Computed values

crystal & symmetry & case & theory & remark & energy of formation [eV] \\
\hline
ordered Ba$_{0.5}$Sr$_{0.5}$TiO$_{3}$ & R3m, no. 160 & point defect Ba$_{i}^{×}$, 30-atom cell, from the pure elements & PBE & doubtful & 6.53 \\
tetragonal WSi2 & I4/mmm & neutral N interstitial, under -1.2% of biaxial strain in the (001) plane, 27-atom cell, W-rich & PBEsol & - & 2.86 \\